Calculated properties

| formula | space group | case | functional | p-type DOS effective mass m_d* at the G₀W₀ level [m_0] |
|---|---|---|---|---|
| SrPbSeS | P4/mmm, #123 | - | G₀W₀@r2SCAN, with spin-orbit coupling where it matters, at 300 K | 0.21 |
| Cd2Ge2AsP3 | Pc, #7 | - | G₀W₀@r2SCAN, with spin-orbit coupling where it matters, at 300 K | 0.50 |
| ZnSiAs2 | Pna2_1, #33 | start: r²SCAN, carriers: holes | G₀W₀@r2SCAN, with spin-orbit coupling where it matters, at 300 K | 0.42 |
| ZnInSbTe | R3m | start: r²SCAN, carriers: holes | G₀W₀@r2SCAN, with spin-orbit coupling where it matters, at 300 K | 0.23 |
| rhombohedral BaTiO3 | - | - | G₀W₀@r2SCAN, with spin-orbit coupling where it matters, at 300 K | 4.91 |
| ilmenite-type MgGeO3 | R-3, #148 | - | G₀W₀@r2SCAN, with spin-orbit coupling where it matters, at 300 K | 8.01 |
| beta-cristobalite-type GeO2 | I-42d | - | G₀W₀@r2SCAN, with spin-orbit coupling where it matters, at 300 K | 13.69 |
| PbMgSc4S8 | F-43m, #216 | start: r²SCAN, carriers: holes | G₀W₀@r2SCAN, with spin-orbit coupling where it matters, at 300 K | 1.93 |
| θ-Al2O3 | C2/m, #12 | - | G₀W₀@r2SCAN, with spin-orbit coupling where it matters, at 300 K | 3.37 |